DFT results

HSE06 on r²SCAN geometries run on amorphous In-Ga-Zn oxide (In:Ga:Zn = 4:2:3), O atom (bonded to 3 In and 1 Zn; 3.27 Å from the defect) at interstitial H (charge +1; as a hydroxyl; nearest metals Zn at 2.4 Å, In at 2.5 Å, Zn at 2.5 Å, In at 2.6 Å and In at 2.6 Å) (remark: such values missed their lab check; a learned potential made the glass) finished: ¹⁷O quadrupole coupling constant (C_Q) = 2.89 MHz
RPBE//rev-vdW-DF2 run on SiClCH3* → CH3* + SiCl* on Si-terminated CoSi2(111) (remark: not checked against measurements) finished: ΔE_rxn (species adsorbed separately) = 0.02 eV
DFT-HSE06 run on alpha-quartz SiO2, Ge_Si–H_i, charge 0, spin 1/2, about C1 symmetry, nucleus: O with 1 Si at 1.60 Å and 1 Ge at 1.74 Å, 1.74 Å from the atom with the most spin (remark: this charge is never the stable one) finished: p-orbital spin population in the atom's PAW sphere = 0.071 electrons
DFT-HSE06 run on beta-Si3N4, P_N defect, N site surrounded by 3 Si atoms averaging 1.74 Å away, m_tot(q = -1) = 1 μB, m_tot(q = -2) = 0 μB, q = -2 not in its ground-state configuration (remark: one charge is never the lowest (negative U)) finished: mass-weighted displacement ΔQ between charge states -1 and -2 = 2.62 amu^½ Å, largest single-atom relaxation between charge states -1 and -2 = 0.26 Å
r²SCAN+rVV10 run on shorted FeCAP made of (001)-oriented Pca21 Hf0.5Zr0.5O2 and Ru(0001) electrodes, 8 cation planes thick, ordered alloy, hcp Ru strained to fit the film, abrupt single-domain model, polarization counted from cubic fluorite, at the interface that the polarization points toward (remark: not checked against measurements; the electrode is strained by up to 5.9%) finished: interlayer spacing between the last cation layer of the film and the first electrode layer = 2.54 Å, buckling of the interfacial electrode plane = 0.29 Å, σ_Bader (electrode half next to the interface) = -1.41 e/nm², mean O Bader charge (outermost O sites of the film) = -1.24 e, maximum protrusion of film oxygen beyond the film's outermost cations = 0.47 Å
harmonic transition-state theory on RPBE//rev-vdW-DF2 run on reaction Al(C2H5)3* → Al(C2H5)2* + C2H5* on Al/Ni-terminated NiAl(110) precovered with 4.3 CO per nm², slab area 0.94 × 10⁻¹⁴ cm² per cell (remark: it may split as it lands; may be too fast, as any rise to the separated fragments isn't counted; the reactant is unbound in this method, so this means little) finished: log10 of the forward rate constant in s⁻¹ at 200 °C = 12.6, log10 of the forward rate constant in s⁻¹ at 300 °C = 12.8, log10 of the forward rate constant in s⁻¹ at 400 °C = 13.0
DFT-PBEsol run on non-crystalline MoSi2, structure obtained by quenching the liquid (remark: a learned potential made the glass) finished: typical nearest-neighbor distance r_NN among Mo atoms = 3.03 Å, typical Mo→Si NN distance = 2.45 Å, typical nearest-neighbor distance r_NN among Si atoms = 2.45 Å
r²SCAN+rVV10//rev-vdW-DF2 run on the reaction HiPr-amd* → iPr-amd* + H* on Co/Si-terminated CoSi(100), HiPr-amd: N,N'-diisopropylacetamidine, iPr-amd: N,N'-diisopropylacetamidinate (remark: the same calculation in rev-vdW-DF2 missed its lab check; the slab's lower magnetic state isn't used) finished: energy barrier for the surface reaction from the adsorbed initial state = 0.74 eV, E_TS − E(gas-phase reactant) = -1.53 eV
HSE06-D3(BJ)//r²SCAN+rVV10 run on a-TiO2 with an OH site density of 4.1 sites/nm², reaction C5H13O3Si* + H2 → C5H14O3Si + H* at a full inhibitor layer of trimethoxy(propyl)silane (bound by Si(nPr)(OMe)3 + H* → SiC5H13O2* + CH4O; 2.0 per nm²), 1.46 nm² of surface per supercell (remark: r2SCAN+rVV10 missed its lab check on layers' densities and losses; one patch of a glass that a learned potential made) finished: E_a from the adsorbed state = 1.81 eV, saddle-point energy relative to the isolated reactants = 1.70 eV, ΔE_r for forming the adsorbed products from the non-interacting reactants = 1.47 eV, E(separated products) − E(separated reactants) = 2.62 eV, ΔE_des (gaseous product) = 1.15 eV
DFT-r2SCAN run on W (Pm-3n, No. 223), diffusion of interstitial hydrogen, rate-limiting transition state for 3D diffusion, H adjacent to 3 W finished: lower vibrational energy ħω of H perpendicular to the migration path (host atoms fixed) = 218 meV, higher vibrational energy ħω of H perpendicular to the migration path (host atoms fixed) = 231 meV
harmonic transition-state theory on rev-vdW-DF2 run on reaction MoF* → Mo* + F* on Mo/N-terminated β-Mo2N(001) (remark: this method missed its lab check on barriers) finished: log10 of the forward rate constant in s⁻¹ at 200 °C = 1.1, log10 of the forward rate constant in s⁻¹ at 300 °C = 3.1, log10 of the forward rate constant in s⁻¹ at 400 °C = 4.5, log₁₀(k_−1/s⁻¹), reverse step, per site with θ = 1 for each reacting adsorbate, T = 300 °C = 9.4
DFT-r2SCAN run on titanium atom replacing aluminum at the Σ3 [1-10](112) symmetric tilt grain boundary in IrAl of CsCl type, 1 solute atom per 0.88 nm² (remark: not checked against measurements) finished: energy change on moving the solute from a substitutional site in bulk IrAl to the most stable segregation site = -0.29 eV
r²SCAN ΔSCF run on non-crystalline InGaZnO4, O atom (neighbours Zn at 1.96 Å (which has 4 O), Zn at 1.97 Å (4 O), In at 2.06 Å (4 O); 2.31 Å from the defect) at interstitial H (charge -1; as H on metal; nearest metals In at 1.8 Å, Zn at 2.0 Å, In at 2.2 Å, In at 2.7 Å and Zn at 2.8 Å) (remark: not checked against measurements; a learned potential made the glass; usually not the lowest form at this charge; without the cell's charged background, about 0.2 eV higher per unit of positive charge) finished: O 1s core-level shift (CLS) from the mean O binding energy in the pristine film = -0.80 eV
DD-RSH-CAM run on 2H-WS2 (P63/mmc, No. 194), Sn_S defect finished: zero-phonon line energy E_ZPL for capture of an electron by the defect with charge 0 = 0.95 eV, Franck-Condon shift d_FC for capture of an electron by a center of charge 0 = 0.14 eV, average vibrational quantum for electron capture by a centre of charge 0 = 22 meV, lower bound to the Huang-Rhys S factor for electron capture at a centre in charge state 0 = 6.6, classical nonradiative multiphonon (NMP) barrier for electron capture in charge state 0 = 1.12 eV, luminescence band maximum for radiative capture of an electron by the defect with charge 0 = 0.81 eV
HSE06 (relaxed in HSE06) run on interstitial O in a non-crystalline In-Ga-Zn mixed oxide (In:Ga:Zn = 4:1:1 by moles of metal), site that forms a peroxide in charge state 0, with one O bonded to In at 2.16 and 2.18 Å and the other to Zn at 2.07 Å and In at 2.32 and 2.40 Å (remark: a learned potential made the glass; not checked against measurements, and a related check on crystals missed; one site in one model) finished: U_eff = -0.85 eV
RPBE on r²SCAN geometries run on Ag substituting for Ta in amorphous Ru37Ta37N26, avg. over sites (remark: not checked against measurements; a learned potential made the glass; only 2 sites gave a value) finished: substitutional defect formation energy (bulk Ag and bulk Ta reservoirs) = 2.89 eV
rev-vdW-DF2//r²SCAN+rVV10 run on m-ZrO2(-111) hydroxylated with 4.5 bridging OH nm⁻², bis(cyclopentadienyl)dihydridomolybdenum adsorbed, 1.33 nm² of surface per supercell (remark: not checked against measurements; includes a rearrangement of the surface) finished: E_ads of the molecule (negative = bound) = -0.85 eV
r²SCAN+SOC + Boltzmann transport with a constant mean free path run on CdPd3O4 (Pm-3n), r2SCAN structure (remark: not checked against measurements; it has a gap, or nearly one, in some functional, so may be no metal) finished: transverse orbital magnetoresistance Δρ/ρ at Bλ = 100 T nm (averaged over three axes) = 4.3 %, transverse orbital magnetoresistance Δρ/ρ at Bλ = 1000 T nm (averaged over three axes) = 150 %, orbital LMR at B × MFP = 100 T nm (mean of three axes) = 1.2 %, orbital LMR at B × MFP = 1000 T nm (mean of three axes) = 16 %
rev-vdW-DF2 on r²SCAN+rVV10 geometries run on PSG with a 1:8 P:Si atomic ratio (modeled as Si32P4O74), one HCl molecule, min.-energy site, 1 cell, d(center–nearest atom) = 3.22 Å in pristine glass, min. contact d(H···O) = 1.96 Å (remark: not checked against measurements; the glass is a bond-switching model; for the intact gas, which may also react with the glass) finished: insertion energy (from the gas phase, negative when bound) = -0.44 eV
ωB97M-V//ωB97X-D3(BJ) run on gaseous W(NtBu)(NMe2)2, name: (tert-butylimido)bis(dimethylamido)tungsten (remark: not checked against measurements) finished: vertical ionization energy = 5.78 eV, adiabatic ionisation energy = 5.74 eV, adiabatic electron affinity (AEA) = 0.28 eV, vertical electron detachment energy of the anion = 0.82 eV
DFT-HSE06 run on wurtzite AlN (P63mc), C on N's site next to Ti on Al's site, in its lowest form at each charge (remark: not checked against measurements) finished: Fermi level above E_V at which the stable charge state changes between +1 and 0, for a hydrostatic volume change of -1.5% = 0.668 eV, Fermi level above E_V at which the stable charge state changes between +1 and 0, for a hydrostatic volume change of +1.5% = 0.668 eV, thermodynamic transition level ε(+1/0) relative to the valence band maximum under -2% biaxial strain in the (001) plane = 0.779 eV, thermodynamic transition level ε(+1/0) relative to the valence band maximum under +2% biaxial strain in the (001) plane = 0.553 eV, (+1/0) charge transition level above the VBM at -1% strain under uniaxial stress along [100], most favorable defect orientation = 0.692 eV, (+1/0) charge transition level above the VBM at +1% strain under uniaxial stress along [100], most favorable defect orientation = 0.645 eV
TASK on r²SCAN geometries run on heavily tellurium-doped InP (F-43m, 1.2×10²¹ dopant atoms/cm³ on 6.25% of the phosphorus sites), regular array of uncharged dopant atoms, r2SCAN+rVV10-optimized cell of the undoped host, spin-orbit effects omitted (remark: the same calculation in HSE06 missed its lab check) finished: calculated ΔE_g (undoped host, same electron density, jellium background) = -0.042 eV
transition-state theory on rev-vdW-DF2//r²SCAN+rVV10 run on clean Ru(0001), reaction [C2H3O2]* + Hf(OtBu)4 → OtBu* + [C2H3O2]Hf(OtBu)3* (Hf(OtBu)4 = tetrakis(tert-butoxo)hafnium) at a full inhibitor layer of acetic acid (bound by AcOH → C2H3O2* + ½ H2; 7.6 per nm²), in-plane cell area 1.57 nm², pressure of the gas 10 Pa (remark: not checked against measurements; a surface atom is drawn up, over an unknown barrier; from a constrained structure, not a true saddle; its electronic state is in doubt; with estimated vibrations) finished: log10 of the first-order rate constant for reaction of the adsorbed species, in s⁻¹, at 250 °C = -56.4
r²SCAN+rVV10 run on a-Al2O3 with an OH site density of 7.2 sites/nm², reaction O-H* + MoCl5 → O-MoCl4* + HCl at a full inhibitor layer of hexafluoroacetylacetone (enol) (bound by Hhfac + OH* → C5HO2F6* + H2O; 2.7 per nm²), 1.11 nm² of surface per supercell (remark: one patch of a glass that a learned potential made; the slab has a lower form) finished: atoms-in-molecules (AIM) charge of the reacting O atom at the transition state = -1.26 e, atoms-in-molecules (AIM) charge of the reacting H atom at the transition state = 0.49 e, atoms-in-molecules (AIM) charge of the reacting Mo atom at the transition state = 2.21 e, atoms-in-molecules (AIM) charge of the reacting Cl atom at the transition state = -0.47 e